Simulation summary

crystal & space group & functional & theoretical largest gap near E_F [eV] & theoretical gap between the highest occupied and lowest unoccupied levels [eV] \\
\hline
TiP2S6 & R3, no. 146 & r2SCAN+D3(BJ) & 1.457 & 1.457 \\